## SrCaLa2Rh (P4/mmm)
vdW-DF-cx results
remark: doubtful: it includes the strain energy of another functional's geometry
formation energy: -0.22 eV/atom

## NiCN2 (R-3m), -4.5% biaxial strain in the (0001) plane, other dimensions held
GAM results
maximum local spin moment: 1.225 μ_B
strain energy per atom: 29.52 meV/atom
average of the two in-plane principal stresses (tension taken as positive): -10.51 GPa